Q: What does PBEsol ΔSCF on r2SCAN+rVV10 geometries give for a C atom (bonded to O, and to O and Ga of the surface) of intact adsorbed CO on bare amorphous InGaZnO4 (coverage 0.86 per nm²) (remark: its lab check passed, but had no case like this; one small patch, and a learned potential made the glass; a bond of the surface opens)?
A: The binding energy E$_{b}$ of the carbon 1s level with respect to the vacuum level of the surface without adsorbates (calibrated to one measured line) is 292.95 eV.